We ran hybrid DFT (HSE06) on Ga replacing Cd (Ga_Cd) (site 5 of 6) in ordered CdS₀.₅Se₀.₅ [Pmm2, no. 25] (1 out of 16) (remark: doubtful: the k-mesh, or the interpolation on it, may be too coarse) and found that its energy of substitution is 1.2 eV.
When CoFeNi₂ [P4/mmm, no. 123] is calculated with PBEsol+DMFT, the largest long-lived d-shell local moment in the paramagnetic state is 2.378 Bohr magnetons and the largest instantaneous d-electron local moment is 2.663 Bohr magnetons.
When a neutral missing Ge atom (v_Ge) (3-fold site) in Ge₄Pt₄Y₃ [C2/m, no. 12] (vs. pure elements, 33 atoms/cell) is calculated with SevenNet-0 (machine-learned potential), the E_form is 1.4 eV.
We ran DFT-PBEsol on a neutral Ga-on-Al antisite defect (Ga_Al) in ordered Mg₃Ga₀.₅Al₀.₅ [P4/mmm, no. 123] (64 atoms per supercell) (remark: doubtful) and found that its mean density of states in a window of roughly ±0.4 eV centred on EF is 0.378 states/eV per atom.
We ran hybrid DFT (HSE06) on a neutral As-on-P antisite (next to 3 Al and 1 In) in In5Al3P3As5 [Pm] (32-atom cell) and found that its calculated maximum gap around the Fermi energy is 1.524 eV and its calculated E_gap (HOMO-LUMO) is 1.524 eV.
When CoFe₂Mn₅Pd [Cm, no. 8] is calculated with DFT-PBEsol (remark: doubtful), the mean density of states in a window of roughly ±0.4 eV centred on EF is 1.240 states/eV per atom, the maximum atom-resolved spin moment is 2.492 Bohr magnetons and the mixing energy relative to Fe₂PdMn₆ and Fe₂PdCo₆ in the C2/m structure is -17.05 meV per atom.
When InSiTe3 [P-31m] is calculated with GW (G₀W₀@r2SCAN), the calculated lowest direct bandgap is 1.340 eV.
When the (010) facet of Fe₃Si₄ [C2/m, no. 12] (thickness t = 5.4 Å) is calculated with DFT (r2SCAN) (remark: doubtful), the WF is 4.5 eV.
We ran DFT (LDA) on the (112̄0) facet of Cu₂GeLa₂Sn [P6̄m2, no. 187] (thickness t = 8.8 Å) and found that its WF is 3.8 eV.
When Zn replacing Ir (Zn_Ir) in A15 IrMo₃ (1 out of 8) is calculated with PET-OMat-S (machine-learned potential), the energy of substitution is 0.6 eV.
When CaClO₂Y [C2/m, no. 12] is calculated with r2SCAN+D3(BJ)-ATM, the atomic volume is 19 Å3/atom.
When As replacing Bi (As_Bi) in BiSSc₂ [R3̄m, no. 166] (1 out of 7) is calculated with hybrid DFT (HSE06), the mean density of states in a window of roughly ±0.4 eV centred on EF is 0.365 states/eV per atom.
When As₂Fe₄Sc [P4₂/mnm, no. 136] is calculated with PBEsol+DMFT, the largest long-lived d-shell local moment in the paramagnetic state is 0.715 Bohr magnetons, the largest instantaneous d-electron local moment is 1.891 Bohr magnetons and the quasiparticle mass enhancement is 1.923.
We ran HSEsol on the (100) facet of FeZr₃ [Cmcm, no. 63] (thickness t = 4.9 Å) and found that its mean density of states in a window of roughly ±0.2 eV centred on EF is 0.492 states/eV per atom, its spin polarization ratio near the Fermi energy is -33.05 % and its maximum atom-resolved spin moment is 2.707 Bohr magnetons.
We ran hybrid DFT (HSE06) on Cd₅S₈Te₂Zn₅ [P1, no. 1] and found that its calculated maximum gap around the Fermi energy is 1.499 eV and its calculated E_gap (HOMO-LUMO) is 1.499 eV.
When the (101̄0) facet of AuCrTe₂ [R3̄m, no. 166] (thickness t = 5.7 Å) is calculated with DFT (r2SCAN), the WF is 5.0 eV.
We ran DFT (r2SCAN) on Sb replacing Mo (Sb_Mo) in WC-type molybdenum mononitride (12.5% Sb substitution) and found that its mean density of states in a window of roughly ±0.4 eV centred on EF is 0.472 states/eV per atom.
When PtSrZn [P6̄2m, no. 189] is calculated with r2SCAN+SOC, the heat of formation is -0.7 eV per atom.
When Ca₂S₄Sn [Pbam, no. 55] is calculated with hybrid DFT (HSE06), the atomic volume is 23 Å3/atom.
We ran r2SCAN+rVV10 on the (100) facet of Cs₂MnO₄Rb [Imm2, no. 44] (thickness t = 9.4 Å) (remark: doubtful: it includes the strain energy of another functional's geometry) and found that its surface formation energy is 0.4 J m⁻².
When BaPbTiSnO6 [Pmmm] is calculated with SevenNet-l3i5+D3(BJ) (machine-learned potential), the heat of formation is -2.3 eV per atom.
We ran r2SCANh on Lu replacing Y (Lu_Y) (6-fold site) in CoI₁₂Y₇ [R3̄, no. 148] (7.14% Lu substitution) and found that its calculated maximum gap around the Fermi energy is 0.924 eV and its calculated E_gap (HOMO-LUMO) is 0.924 eV.
We ran Hartree-Fock on KNaTa2O6 [P4/mmm] and found that its calculated bandgap energy is 11.8 eV.
We ran DFT (r2SCAN) on Al₃AuNi₄ [P4/mmm, no. 123] and found that its mean density of states in a window of roughly ±0.4 eV centred on EF is 0.466 states/eV per atom.
We ran DFT (r2SCAN) on V5Co [Cmmm] and found that its lattice constant a is 2.945 Å, its unit cell dimension b is 12.33 Å, its lattice constant c is 4.149 Å, its crystal density is 6.914 g/cm3, its mean NN distance is 2.507 Å and its minimum interatomic distance is 2.495 Å.
When MgScZr [P4/nmm] is calculated with DFT-PBEsol, the bulk elastic modulus is 59 GPa.
We ran PBEsol+DMFT on ScVIr6 [P4/mmm] and found that its largest long-lived d-shell local moment in the paramagnetic state is 0.107 Bohr magnetons, its largest instantaneous d-electron local moment is 1.815 Bohr magnetons and its quasiparticle mass enhancement is 1.027.
When the (101) facet of Ga₆Sr [P4/nbm, no. 125] (thickness t = 11.9 Å) is calculated with vdW-DF-C09, the mean density of states in a window of roughly ±0.2 eV centred on EF is 0.331 states/eV per atom.
We ran hybrid DFT (HSE06) on Pb replacing In (Pb_In) (3-fold site) in indium(I) sulfide (In₂S) [R3̄m, no. 166] (1 out of 16) (remark: doubtful: it includes the strain energy of another functional's geometry) and found that its energy of substitution is 0.4 eV.
We ran SevenNet-0 (machine-learned potential) on GdAgGe [P-62m] and found that its heat of formation is -0.7 eV per atom.
We ran HISS on O₇VY₃ [C222₁, no. 20] and found that its calculated maximum gap around the Fermi energy is 3.688 eV and its calculated E_gap (HOMO-LUMO) is 3.688 eV.
We ran rev-vdW-DF2 on the (0001) facet of Mg₃Zr₄ [P6₃/m, no. 176] (thickness t = 7.5 Å) and found that its mean density of states in a window of roughly ±0.2 eV centred on EF is 1.109 states/eV per atom.